Relaxed structures from a DFT study of interstitial B in BN (F-43m)

They can include metastable forms and reference structures, such as a clean host or a free molecule. Learned potentials proposed many of the starting structures, and made any amorphous part.

A periodic cell (B109N108, charge +1), relaxed in HSE06:
217
Lattice="0 10.8294 0 -10.8294 0 0 0 0 10.8294" pbc="T T T"
B -7.21 0 0.002
B -9.034 1.804 -0.001
B -5.378 1.791 0.013
B -1.825 1.794 0.01
B -3.603 3.611 0.009
B -9 5.418 0
B -5.381 5.429 0.01
B -1.828 5.432 0.013
B -10.825 7.222 0.002
B -7.203 7.233 -0.001
B -3.604 7.232 0.004
B -5.407 9.028 0.002
B -1.799 9.024 0.002
B -3.602 10.82 0.004
B -0.003 10.82 -0.001
B -7.11 3.608 0.059
B -0.095 3.614 0.058
N -9.926 0.905 0.899
N -6.307 0.901 0.902
N -2.707 0.895 0.909
N -8.112 2.72 0.885
N -4.494 2.704 0.914
N -0.942 2.706 0.937
N -9.923 4.503 0.885
N -6.264 4.517 0.938
N -2.712 4.519 0.914
N -8.109 6.318 0.899
N -4.499 6.328 0.909
N -0.899 6.321 0.902
N -9.919 8.121 0.898
N -6.31 8.127 0.904
N -2.699 8.126 0.904
N -8.117 9.931 0.898
N -4.507 9.926 0.904
N -0.896 9.925 0.904
B -9.02 0 1.804
B -7.21 1.802 1.803
B -3.602 1.8 1.813
B -0.003 1.805 1.814
B -9.018 3.611 1.8
B -5.385 3.611 1.827
B -1.821 3.612 1.826
B -10.825 5.421 1.803
B -7.203 5.418 1.814
B -3.604 5.423 1.813
B -9.016 7.223 1.804
B -5.407 7.226 1.808
B -1.799 7.226 1.807
B -10.822 9.025 1.804
B -7.213 9.028 1.805
B -3.603 9.026 1.806
B -5.407 10.826 1.807
B -1.799 10.826 1.807
N -8.117 0.905 2.702
N -4.507 0.899 2.707
N -0.896 0.9 2.709
N -9.92 2.709 2.702
N -6.31 2.707 2.707
N -2.707 2.706 2.717
N -8.115 4.513 2.703
N -4.499 4.516 2.717
N -0.896 4.515 2.706
N -9.919 6.317 2.702
N -6.31 6.323 2.709
N -2.699 6.323 2.707
N -8.116 8.124 2.705
N -4.506 8.125 2.707
N -0.894 8.124 2.705
N -9.92 9.928 2.705
N -6.312 9.928 2.706
N -2.7 9.926 2.707
B -10.822 -0.001 3.609
B -7.213 -0.001 3.605
B -9.018 1.806 3.607
B -5.407 1.802 3.605
B -1.799 1.802 3.609
B -10.823 3.611 3.607
B -7.212 3.611 3.607
B -3.603 3.611 3.607
B -9.018 5.416 3.607
B -5.407 5.421 3.61
B -1.799 5.421 3.604
B -10.822 7.224 3.605
B -7.213 7.223 3.609
B -3.603 7.225 3.607
B -9.018 9.026 3.607
B -5.409 9.026 3.607
B -1.797 9.026 3.607
B -3.603 10.827 3.607
N -9.919 0.905 4.512
N -6.31 0.9 4.506
N -2.699 0.899 4.507
N -8.115 2.709 4.512
N -4.5 2.706 4.498
N -0.896 2.707 4.508
N -9.92 4.513 4.512
N -6.31 4.515 4.508
N -2.707 4.516 4.497
N -8.117 6.317 4.512
N -4.507 6.323 4.507
N -0.896 6.323 4.505
N -9.92 8.124 4.509
N -6.312 8.124 4.509
N -2.7 8.126 4.508
N -8.116 9.928 4.51
N -4.506 9.926 4.508
N -0.894 9.928 4.509
B -9.016 0 5.41
B -10.825 1.802 5.411
B -7.203 1.804 5.4
B -3.604 1.8 5.401
B -9.018 3.611 5.414
B -5.385 3.612 5.388
B -1.821 3.611 5.387
B -7.211 5.421 5.411
B -3.602 5.423 5.401
B -0.003 5.419 5.4
B -9.02 7.223 5.41
B -5.407 7.226 5.407
B -1.799 7.227 5.406
B -10.822 9.028 5.41
B -7.213 9.024 5.41
B -3.603 9.026 5.408
B -5.407 10.826 5.407
B -1.799 10.826 5.407
N -8.109 0.904 6.315
N -4.499 0.895 6.305
N -0.899 0.902 6.312
N -9.923 2.72 6.33
N -6.264 2.706 6.277
N -2.712 2.704 6.301
N -8.113 4.502 6.33
N -4.494 4.519 6.301
N -0.943 4.517 6.276
N -9.927 6.318 6.315
N -6.307 6.321 6.312
N -2.707 6.328 6.305
N -8.117 8.121 6.316
N -4.507 8.126 6.31
N -0.896 8.128 6.31
N -9.919 9.931 6.316
N -6.31 9.924 6.311
N -2.699 9.926 6.31
B -10.825 0.001 7.212
B -9 1.804 7.215
B -5.381 1.793 7.204
B -1.828 1.791 7.201
B -7.111 3.614 7.156
B -3.603 3.611 7.205
B -0.097 3.609 7.155
B -9.036 5.419 7.214
B -5.379 5.432 7.201
B -1.826 5.429 7.204
B -7.211 7.222 7.212
B -3.602 7.233 7.21
B -0.003 7.233 7.215
B -9.018 9.026 7.217
B -5.407 9.024 7.212
B -1.799 9.029 7.212
B -7.203 10.819 7.215
B -3.604 10.82 7.211
N -9.923 0.919 8.131
N -6.264 0.866 8.117
N -2.712 0.89 8.114
N -7.896 2.643 8.056
N -4.494 2.703 8.114
N -0.949 2.694 8.104
N -6.257 4.529 8.105
N -2.712 4.519 8.114
N -10.142 4.58 8.053
N -8.113 6.303 8.131
N -4.494 6.332 8.114
N -0.943 6.357 8.116
N -9.92 8.121 8.12
N -6.31 8.125 8.118
N -2.707 8.136 8.117
N -8.115 9.931 8.12
N -4.499 9.916 8.117
N -0.896 9.927 8.118
B -9.018 0.003 9.022
B -7.11 1.744 9.025
B -0.095 1.745 9.019
B -3.603 1.794 9.022
B -9.734 3.614 9.019
B -8.302 3.612 9.021
B -5.369 3.611 9.022
B -1.837 3.611 9.022
B -3.603 5.428 9.022
B -7.111 5.477 9.019
B -0.097 5.478 9.024
B -9.018 7.219 9.022
B -5.385 7.245 9.021
B -1.821 7.246 9.022
B -10.823 9.026 9.022
B -7.212 9.026 9.022
B -3.603 9.026 9.022
B -5.385 10.806 9.022
B -1.821 10.807 9.021
N -8.112 0.918 9.913
N -4.494 0.89 9.929
N -0.942 0.867 9.927
N -6.256 2.693 9.94
N -2.712 2.704 9.93
N -4.494 4.519 9.93
N -0.95 4.529 9.939
N -9.923 6.303 9.913
N -2.712 6.333 9.929
N -6.264 6.356 9.927
N -8.115 8.121 9.924
N -4.5 8.136 9.927
N -0.896 8.125 9.926
N -9.92 9.931 9.924
N -6.31 9.926 9.926
N -2.707 9.916 9.927
N -10.138 2.646 9.988
N -7.896 4.577 9.99
B -9.018 9.026 10.827

A periodic cell (B109N108, net moment 1 μB), relaxed in HSE06:
217
Lattice="0 10.8294 0 -10.8294 0 0 0 0 10.8294" pbc="T T T"
B -7.221 0.002 -0.001
B -9.022 1.803 -0.001
B -5.415 1.81 0
B -7.215 3.61 0
B -3.606 3.614 0.002
B -5.41 5.419 0.002
B -9.028 9.026 0
B -10.828 10.826 0
N -0.792 6.241 0.675
N -2.783 8.232 0.675
N -9.928 0.9 0.903
N -6.318 0.905 0.902
N -2.706 0.902 0.901
N -8.12 2.707 0.902
N -4.51 2.711 0.904
N -0.9 2.71 0.901
N -9.92 4.508 0.892
N -6.313 4.515 0.904
N -2.691 4.52 0.901
N -8.123 6.318 0.901
N -4.505 6.334 0.901
N -9.94 8.112 0.9
N -6.315 8.124 0.901
N -8.125 9.926 0.903
N -4.516 9.934 0.892
N -0.913 9.914 0.9
B -1.931 7.094 1.054
B -5.415 0.002 1.798
B -7.219 1.806 1.803
B -3.608 1.807 1.804
B 0 1.806 1.803
B -9.023 3.61 1.798
B -5.409 3.616 1.809
B -1.805 3.617 1.803
B -10.828 5.423 1.768
B -7.218 5.417 1.804
B -3.575 5.45 1.815
B -9.03 7.221 1.803
B -5.408 7.22 1.803
B -7.218 9.024 1.803
B -3.601 9.026 1.768
B -0.017 9.007 1.816
B -9.027 10.827 1.806
B -1.804 10.824 1.803
B -1.826 7.198 2.481
N -8.123 0.902 2.705
N -4.511 0.901 2.705
N -0.902 0.901 2.707
N -9.928 2.711 2.704
N -6.317 2.708 2.706
N -2.706 2.709 2.708
N -8.124 4.514 2.705
N -4.508 4.517 2.715
N -0.914 4.531 2.711
N -9.939 6.328 2.711
N -6.315 6.318 2.708
N -8.123 8.122 2.707
N -4.494 8.111 2.711
N -9.933 9.921 2.712
N -6.314 9.926 2.704
N -2.696 9.915 2.711
N -0.857 8.167 2.915
N -2.774 6.251 2.985
B -7.218 0.001 3.607
B 0.001 0.007 3.616
B -9.023 1.807 3.607
B -5.416 1.804 3.607
B -1.805 1.806 3.608
B -10.828 3.615 3.607
B -7.221 3.609 3.607
B -3.612 3.602 3.618
B -9.026 5.414 3.608
B -5.422 5.413 3.618
B -7.219 7.22 3.608
B -9.017 9.025 3.616
B -5.41 9.026 3.607
B -3.611 10.828 3.608
B -1.806 5.358 3.726
B -10.78 7.217 3.705
B -3.666 7.219 3.726
B -1.808 9.074 3.705
N -9.923 0.905 4.51
N -6.318 0.903 4.509
N -2.709 0.904 4.512
N -8.121 2.706 4.509
N -4.517 2.703 4.512
N -0.9 2.705 4.512
N -9.924 4.51 4.515
N -6.322 4.508 4.512
N -8.12 6.316 4.512
N -6.319 8.125 4.512
N -8.119 9.931 4.51
N -4.514 9.93 4.515
N -2.71 4.467 4.568
N -4.557 6.314 4.568
N -0.883 6.301 4.574
N -9.893 8.124 4.555
N -2.724 8.141 4.574
N -0.9 9.961 4.555
B -9.02 0.004 5.412
B -5.419 0.004 5.413
B -1.805 0.022 5.433
B -10.825 1.807 5.412
B -7.219 1.805 5.412
B -3.614 1.803 5.414
B -9.02 3.606 5.413
B -5.419 3.605 5.414
B -1.805 3.583 5.438
B -10.813 5.401 5.444
B -7.222 5.411 5.414
B -3.623 5.401 5.443
B -9.002 7.219 5.433
B -5.441 7.22 5.438
B -10.818 9.036 5.437
B -7.218 9.029 5.412
B -3.624 9.041 5.444
B -1.804 7.22 5.453
N -8.12 0.904 6.315
N -4.517 0.906 6.314
N -0.899 0.913 6.32
N -9.921 2.704 6.314
N -6.319 2.705 6.316
N -2.709 2.693 6.323
N -8.119 4.507 6.314
N -4.523 4.502 6.325
N -0.896 4.497 6.329
N -9.91 6.312 6.328
N -6.332 6.315 6.323
N -2.713 6.312 6.33
N -8.111 8.125 6.32
N -4.528 8.129 6.329
N -0.896 8.128 6.329
N -9.918 9.936 6.321
N -6.321 9.933 6.314
N -2.713 9.944 6.328
B -10.824 0.009 7.217
B -7.22 0.004 7.218
B -3.616 0.013 7.22
B -9.021 1.804 7.218
B -5.418 1.806 7.219
B -1.804 1.804 7.218
B -10.822 3.598 7.22
B -7.218 3.607 7.219
B -3.614 3.599 7.219
B -9.012 5.409 7.22
B -5.425 5.41 7.219
B -1.803 5.403 7.221
B -10.817 7.219 7.22
B -7.22 7.22 7.218
B -3.621 7.222 7.221
B -9.015 9.03 7.217
B -5.426 9.032 7.22
B -1.805 9.037 7.22
N -9.922 0.904 8.121
N -6.32 0.906 8.121
N -2.709 0.917 8.113
N -8.119 2.705 8.121
N -4.516 2.706 8.123
N -0.898 2.693 8.113
N -9.914 4.501 8.112
N -6.318 4.508 8.123
N -2.711 4.497 8.108
N -8.107 6.315 8.113
N -4.528 6.314 8.108
N -0.894 6.311 8.106
N -9.912 8.127 8.109
N -6.332 8.126 8.113
N -2.713 8.131 8.106
N -8.121 9.932 8.121
N -4.523 9.94 8.112
N -0.897 9.942 8.109
B -9.022 0.003 9.024
B -5.42 0.007 9.022
B -1.806 0.024 9
B -10.825 1.802 9.023
B -7.219 1.806 9.025
B -3.612 1.81 9.023
B -9.018 3.605 9.022
B -5.415 3.61 9.026
B -1.801 3.588 9.002
B -10.815 5.402 8.998
B -7.214 5.412 9.023
B -3.618 5.407 8.994
B -9 7.218 9
B -5.436 7.223 9.002
B -1.805 7.22 8.986
B -10.82 9.034 9
B -7.223 9.029 9.023
B -3.623 9.039 8.998
N -8.121 0.903 9.927
N -4.517 0.91 9.924
N -0.9 0.905 9.925
N -9.92 2.702 9.924
N -6.316 2.708 9.928
N -2.707 2.706 9.925
N -8.115 4.508 9.924
N -4.511 4.514 9.924
N -0.897 4.471 9.873
N -9.881 6.315 9.872
N -6.319 6.317 9.925
N -2.718 6.306 9.855
N -8.12 8.125 9.925
N -4.554 8.128 9.873
N -0.889 8.135 9.873
N -9.925 9.929 9.923
N -6.323 9.933 9.924
N -2.709 9.973 9.872
B -10.774 7.213 10.742
B -1.812 9.08 10.742
B -3.61 0.012 10.815
B -1.804 1.807 10.828
B -10.828 3.602 10.814
B -9.013 5.414 10.815
B -1.796 5.378 10.754
B -7.218 7.221 10.828
B -3.646 7.228 10.753
B -5.423 9.026 10.814

A periodic cell (B109N108, charge +1), relaxed in HSE06:
217
Lattice="0 10.8294 0 -10.8294 0 0 0 0 10.8294" pbc="T T T"
B -5.415 9.025 0.001
N -10.013 0.917 0.816
N -8.137 2.791 0.817
N -6.337 0.911 0.907
N -2.714 0.905 0.898
N -4.517 2.708 0.9
N -0.928 2.725 0.884
N -9.945 4.537 0.884
N -6.319 4.521 0.893
N -2.717 4.518 0.896
N -8.125 6.323 0.898
N -4.513 6.317 0.899
N -0.909 6.326 0.896
N -9.929 8.127 0.9
N -6.318 8.121 0.904
N -2.708 8.122 0.899
N -8.131 9.946 0.907
N -4.512 9.927 0.904
N -0.913 9.928 0.893
B -7.216 1.941 1.667
B -9.162 10.825 1.667
B -1.813 0 1.797
B -3.611 1.807 1.802
B -0.054 1.832 1.776
B -5.411 3.619 1.795
B -1.823 3.624 1.796
B -9.052 3.663 1.776
B -7.221 5.422 1.798
B -3.612 5.417 1.8
B -0.015 5.432 1.796
B -9.027 7.221 1.802
B -5.407 7.21 1.806
B -1.808 7.222 1.8
B -7.206 9.004 1.819
B -3.601 9.016 1.806
B -0.01 9.02 1.795
B -5.394 10.815 1.819
N -8.464 1.24 2.369
N -4.51 0.895 2.713
N -0.912 0.911 2.697
N -6.337 2.701 2.697
N -2.714 2.71 2.703
N -10.013 2.792 2.691
N -8.131 4.521 2.697
N -4.516 4.51 2.704
N -0.929 4.538 2.7
N -9.931 6.323 2.703
N -6.315 6.314 2.707
N -2.705 6.314 2.705
N -8.116 8.119 2.713
N -4.478 8.087 2.712
N -0.901 8.125 2.704
N -6.214 9.823 2.734
N -9.923 9.946 2.697
N -2.704 9.924 2.707
B -7.743 0.532 3.076
B -0.01 0.008 3.6
B -5.394 1.789 3.622
B -1.813 1.811 3.608
B -9.162 1.941 3.612
B -7.229 3.619 3.6
B -3.611 3.611 3.608
B -0.048 3.657 3.604
B -9.031 5.422 3.608
B -5.413 5.41 3.609
B -1.814 5.423 3.607
B -7.21 7.206 3.619
B -3.591 7.2 3.613
B -0.002 7.22 3.608
B -9.009 9.004 3.622
B -5.343 8.952 3.629
B -1.801 9.022 3.609
B -3.597 10.819 3.619
B -6.928 10.54 3.898
N -9.923 0.911 4.492
N -2.704 0.902 4.513
N -8.131 2.701 4.491
N -4.512 2.705 4.511
N -0.913 2.715 4.51
N -9.936 4.522 4.51
N -6.322 4.506 4.507
N -2.71 4.512 4.51
N -8.122 6.314 4.513
N -4.505 6.304 4.515
N -0.903 6.319 4.51
N -9.925 8.121 4.511
N -6.295 8.087 4.533
N -2.695 8.114 4.515
N -4.478 9.904 4.534
N -0.897 9.931 4.507
N -6.214 0.874 4.615
N -8.095 9.825 4.613
B -7.206 1.789 5.434
B -3.601 1.803 5.422
B -0.01 1.813 5.417
B -9.033 3.619 5.417
B -5.415 3.607 5.413
B -1.811 3.614 5.415
B -7.219 5.41 5.415
B -3.607 5.409 5.416
B -0.004 5.42 5.415
B -9.023 7.21 5.421
B -5.4 7.196 5.429
B -1.799 7.217 5.416
B -10.827 9.025 5.413
B -3.587 9.009 5.429
B -9.009 10.816 5.433
B -1.801 10.828 5.416
B -7.199 8.953 5.484
B -5.343 10.808 5.485
N -8.116 0.895 6.318
N -0.901 0.904 6.313
N -9.929 2.708 6.311
N -6.318 2.705 6.317
N -2.708 2.709 6.316
N -8.124 4.51 6.312
N -4.513 4.507 6.316
N -0.905 4.515 6.313
N -9.929 6.317 6.316
N -6.313 6.304 6.324
N -2.705 6.314 6.317
N -4.501 8.11 6.328
N -0.897 8.122 6.315
N -9.925 9.927 6.316
N -2.695 9.922 6.324
N -4.478 0.897 6.351
N -8.117 8.087 6.35
N -6.295 9.904 6.351
B -0.002 0 7.217
B -9.027 1.807 7.217
B -5.407 1.803 7.228
B -1.808 1.808 7.216
B -7.22 3.611 7.217
B -3.611 3.61 7.217
B -0.007 3.616 7.213
B -9.028 5.417 7.216
B -5.412 5.409 7.221
B -1.807 5.416 7.217
B -7.216 7.201 7.237
B -3.604 7.213 7.224
B -0.001 7.22 7.217
B -9.023 9.016 7.227
B -5.4 9.009 7.241
B -1.799 9.022 7.221
B -7.21 10.819 7.231
B -3.591 10.825 7.237
N -9.931 0.905 8.115
N -6.315 0.902 8.124
N -2.705 0.903 8.124
N -8.125 2.71 8.115
N -4.513 2.709 8.121
N -0.909 2.713 8.111
N -9.933 4.518 8.111
N -6.318 4.512 8.119
N -2.711 4.514 8.118
N -8.123 6.314 8.123
N -4.511 6.314 8.124
N -0.905 6.32 8.118
N -9.929 8.122 8.121
N -6.313 8.114 8.134
N -2.705 8.12 8.124
N -8.122 9.925 8.124
N -4.505 9.922 8.134
N -0.903 9.927 8.118
B -9.031 0 9.016
B -1.814 0.001 9.014
B -7.221 1.811 9.016
B -3.612 1.808 9.021
B -0.015 1.812 9.005
B -9.032 3.624 9.005
B -5.413 3.614 9.017
B -1.813 3.616 9.016
B -7.221 5.423 9.014
B -3.611 5.416 9.022
B -0.006 5.422 9.016
B -9.028 7.222 9.021
B -5.412 7.217 9.029
B -1.807 7.221 9.022
B -7.219 9.022 9.027
B -3.607 9.022 9.029
B -0.004 9.023 9.017
B -5.413 10.828 9.027
N -8.131 0.911 9.917
N -4.516 0.904 9.928
N -0.929 0.908 9.9
N -9.945 2.725 9.9
N -6.319 2.715 9.916
N -2.717 2.713 9.919
N -8.128 4.537 9.9
N -4.516 4.515 9.923
N -0.912 4.521 9.917
N -9.933 6.326 9.919
N -6.318 6.319 9.926
N -2.711 6.32 9.924
N -8.124 8.125 9.928
N -4.513 8.122 9.931
N -0.905 8.125 9.923
N -9.936 9.928 9.916
N -6.322 9.931 9.932
N -2.71 9.927 9.926
B -7.229 0.008 10.819
B -3.611 0 10.826
B -0.048 0.004 10.78
B -9.052 1.832 10.775
B -5.411 1.813 10.819
B -1.823 1.812 10.814
B -3.615 3.616 10.822
B -0.017 3.626 10.811
B -7.224 3.657 10.781
B -9.032 5.432 10.814
B -5.413 5.42 10.824
B -1.813 5.422 10.822
B -7.22 7.22 10.826
B -3.611 7.22 10.827
B -0.007 7.225 10.822
B -9.033 9.02 10.819
B -1.811 9.023 10.824

A periodic cell (B109N108, net moment 1 μB), relaxed in HSE06:
217
Lattice="0 10.8294 0 -10.8294 0 0 0 0 10.8294" pbc="T T T"
B -3.612 0.003 0.002
B -9.011 1.848 0.011
B -5.411 1.81 -0.001
B -1.849 1.853 0.004
B -7.207 3.621 0.002
B -3.622 3.619 0.001
B -0.006 3.618 0.005
B -9.019 5.406 0.004
B -5.404 5.407 0
B -1.819 5.403 0.004
B -7.177 7.173 0
B -3.615 7.215 0.001
B -0.018 7.17 0.017
B -5.414 9.023 -0.001
B -0.126 0.217 0.125
B -8.964 8.799 0.058
N -6.319 0.902 0.901
N -2.72 0.912 0.908
N -8.112 2.728 0.91
N -4.515 2.708 0.906
N -0.916 2.731 0.915
N -9.927 4.512 0.908
N -6.308 4.512 0.907
N -2.718 4.512 0.908
N -8.11 6.294 0.913
N -4.512 6.317 0.906
N -0.915 6.293 0.914
N -6.311 8.115 0.903
N -2.71 8.12 0.905
N -8.152 9.915 0.871
N -4.514 9.927 0.902
N -0.915 9.943 0.914
N -9.934 0.993 0.975
N -9.925 8.03 0.974
B -9.04 0.009 1.805
B -5.417 0 1.803
B -1.819 0.001 1.817
B -7.218 1.808 1.805
B -3.616 1.807 1.81
B -0.006 1.853 1.847
B -9.021 3.621 1.816
B -5.413 3.609 1.807
B -1.815 3.618 1.813
B -7.211 5.407 1.811
B -3.613 5.416 1.808
B -0.005 5.403 1.817
B -9.022 7.173 1.845
B -5.411 7.219 1.809
B -1.81 7.216 1.808
B -10.826 9.02 1.808
B -7.223 9.019 1.799
B -3.612 9.024 1.806
N -8.122 0.902 2.704
N -4.516 0.901 2.709
N -0.909 0.912 2.719
N -9.928 2.734 2.732
N -6.315 2.706 2.708
N -2.713 2.708 2.712
N -8.116 4.512 2.715
N -4.513 4.512 2.709
N -0.91 4.512 2.717
N -9.927 6.292 2.731
N -6.313 6.316 2.71
N -2.712 6.318 2.71
N -8.12 8.115 2.712
N -4.513 8.122 2.708
N -0.906 8.12 2.709
N -9.929 9.928 2.706
N -6.322 9.925 2.701
N -2.715 9.928 2.714
B -7.22 0 3.606
B -3.613 0 3.612
B -0.003 0.003 3.611
B -9.024 1.81 3.612
B -5.414 1.804 3.608
B -1.811 1.807 3.615
B -7.215 3.609 3.609
B -3.612 3.61 3.611
B -0.002 3.619 3.621
B -9.023 5.407 3.619
B -5.413 5.415 3.61
B -1.81 5.416 3.612
B -7.214 7.219 3.611
B -3.611 7.221 3.61
B -0.002 7.215 3.613
B -9.024 9.023 3.608
B -5.415 9.024 3.607
B -1.807 9.024 3.611
N -9.927 0.904 4.511
N -6.314 0.901 4.507
N -2.71 0.901 4.515
N -8.117 2.708 4.508
N -4.512 2.706 4.511
N -0.907 2.708 4.514
N -9.927 4.513 4.511
N -6.313 4.512 4.51
N -2.711 4.512 4.512
N -8.117 6.317 4.511
N -4.512 6.318 4.511
N -0.907 6.317 4.511
N -9.927 8.121 4.511
N -6.315 8.122 4.51
N -2.71 8.122 4.511
N -8.121 9.927 4.509
N -4.512 9.927 4.511
N -0.903 9.927 4.512
B -9.021 0.003 5.411
B -5.411 0 5.409
B -1.804 0 5.416
B -7.213 1.807 5.406
B -3.61 1.804 5.413
B 0 1.81 5.41
B -9.022 3.618 5.4
B -5.412 3.61 5.41
B -1.809 3.609 5.412
B -7.214 5.416 5.409
B -3.611 5.415 5.411
B -0.001 5.407 5.402
B -9.022 7.215 5.408
B -5.412 7.221 5.411
B -1.81 7.219 5.41
B -7.216 9.024 5.411
B -3.609 9.024 5.414
B 0 9.023 5.413
N -8.115 0.912 6.303
N -4.508 0.901 6.313
N -0.902 0.902 6.318
N -9.925 2.733 6.29
N -6.311 2.708 6.31
N -2.709 2.706 6.314
N -8.115 4.512 6.305
N -4.511 4.512 6.312
N -0.908 4.512 6.307
N -9.926 6.292 6.291
N -6.313 6.318 6.311
N -2.711 6.316 6.312
N -8.118 8.12 6.313
N -4.512 8.122 6.313
N -0.904 8.115 6.31
N -9.924 9.928 6.316
N -6.309 9.928 6.308
N -2.702 9.925 6.321
B -10.813 0.009 7.216
B -7.205 0.001 7.204
B -3.607 0 7.219
B -5.407 1.807 7.212
B -1.806 1.808 7.216
B -9.018 1.853 7.174
B -7.209 3.618 7.208
B -3.611 3.609 7.214
B -0.003 3.621 7.206
B -9.019 5.403 7.204
B -5.411 5.416 7.213
B -1.812 5.407 7.21
B -7.214 7.216 7.213
B -3.612 7.219 7.213
B -0.002 7.173 7.176
B -9.028 9.019 7.213
B -5.412 9.024 7.215
B -1.801 9.019 7.222
N -9.92 0.993 8.047
N -9.929 8.029 8.047
N -6.304 0.912 8.114
N -2.705 0.902 8.121
N -8.108 2.731 8.107
N -4.509 2.708 8.116
N -0.912 2.728 8.111
N -9.926 4.512 8.113
N -6.306 4.512 8.113
N -2.716 4.512 8.115
N -8.109 6.293 8.108
N -4.512 6.317 8.116
N -0.914 6.294 8.109
N -6.314 8.12 8.117
N -2.713 8.115 8.119
N -8.109 9.943 8.107
N -4.51 9.927 8.12
N -0.872 9.915 8.15
B -8.898 0.216 8.897
B -5.412 0.003 9.019
B -1.806 0.009 9.039
B -3.613 1.81 9.022
B -0.013 1.848 9.01
B -7.175 1.853 9.017
B -9.018 3.618 9.017
B -5.402 3.618 9.02
B -1.817 3.621 9.019
B -7.205 5.403 9.018
B -3.62 5.407 9.021
B -0.005 5.406 9.017
B -9.005 7.17 9.004
B -5.409 7.215 9.02
B -1.846 7.173 9.021
B -0.059 8.799 8.963
B -7.214 9.019 9.026
B -3.61 9.023 9.022
N -4.512 0.904 9.926
N -8.048 0.993 9.919
N -0.976 0.993 9.932
N -9.927 2.723 9.926
N -6.291 2.733 9.924
N -2.733 2.734 9.927
N -8.114 4.512 9.925
N -4.512 4.513 9.926
N -0.91 4.512 9.926
N -9.927 6.3 9.925
N -6.292 6.292 9.925
N -2.732 6.292 9.926
N -8.048 8.029 9.928
N -0.976 8.03 9.923
N -4.512 8.121 9.926
N -9.927 9.227 9.925
N -6.317 9.928 9.923
N -2.707 9.928 9.928
B -9.927 10.504 9.926
B -7.218 0.009 10.812
B -1.809 9.02 10.824
